Computed values

Crystal, Symmetry, Case, Functional, εzz (z normal to the (001) plane) [%]
AgCuPS4, I-4, -3% biaxial strain in the (001) plane, r2SCAN, 4.713
ordered GaAs0.5Sb0.5, P-4m2, +1.5% biaxial strain in the (001) plane, r2SCAN, -1.314
zircon-type yttrium orthovanadate, -, -1.5% biaxial strain in the (001) plane, r2SCAN, 0.888
Sr2PtH4, I4/mmm, -2% biaxial strain in the (001) plane, HSE06, 1.095